With hybrid DFT (HSE06), we obtain for Hg<sub>2</sub>MgSTe<sub>2</sub> (P3m1) an electron effective mass m* of 0.07 mₑ.
With DFT (r2SCAN), we obtain for ordered HfPtGe<sub>0.5</sub>Sn<sub>0.5</sub> (R3m) a mass density of 12.79 g cm⁻³, a ⟨d<sub>NN</sub>⟩ of 2.664 angstrom, an a of 4.414 angstrom, a c-axis length of 21.66 angstrom and a mean first-shell distance at the Hf site of 2.885 angstrom.
With hybrid DFT (HSE06), we obtain for CuRh<sub>5</sub> (P4/mmm) (under 4 GPa pressure) a theoretical E<sub>gap</sub> of 0.00 eV.
Calculations on Ga<sub>3</sub>RuMg<sub>2</sub> (R-3m) ((0001) biaxial strain, ε<sub>∥</sub> = -3%, ε<sub>⊥</sub> = 0) with DFT (PBEsol) yield a theoretical E<sub>gap</sub> of 0.00 eV.
Calculations on ZrPSe (Immm) with DFT (PBEsol) yield an atomic volume of 18.6 Å³/atom.
With LDA+U, we obtain for SrVF6 (R-3m) (-1% biaxial strain in the (11-20) plane) a highest spin magnetic moment among all atomic sites of 0.935 μB.
With hybrid DFT (HSE06), we obtain for B19 PtMo ((010) biaxial strain, ε<sub>∥</sub> = -2.4%, ε<sub>⊥</sub> = 0) a lowest zone-center optical phonon frequency (negative if imaginary) of 106.6 cm⁻¹.
Calculations on GaAl2Sb3 (P3m1) with SCAN+rVV10 yield an atomic volume of 29.0 Å³/atom.